| compound | system | method | remark | ¹⁷O quadrupolar coupling constant C_Q [MHz] |
|---|---|---|---|---|
| a-InGaZnO$_4$ | O atom (bonded to 3 In, 1 Ga and 1 Zn; 3.86 Å from the defect) at an O vacancy (charge 0; the missing O was bonded to 1 In, 1 Ga and 2 Zn; nearest metals Zn at 1.5 Å, Ga at 2.0 Å, Zn at 2.3 Å, In at 2.9 Å and Ga at 3.3 Å) | LAK on r2SCAN geometries | such values missed their lab check; a learned potential made the glass | 1.67 |